DFT results

permingeatite (Cu3SbSe4) | r2SCAN | DOS near EF (about ±0.4 eV) 0.339 states/eV per atom
ScPdGa5 (P4/mmm), neutral Sc_Pd defect, cell size N_atoms = 28 | r2SCAN | DOS near EF (about ±0.4 eV) 0.347 states/eV per atom
Au3Cu2 (I4/mmm) | HSE06 (remark: doubtful) | DOS near EF (about ±0.4 eV) 0.209 states/eV per atom
Ge7Si4C3 (R3m), neutral V_Ge defect (site 2 of 7), cell size N_atoms = 42 | GFN1-xTB (tight binding) | DOS near EF (about ±0.4 eV) 0.149 states/eV per atom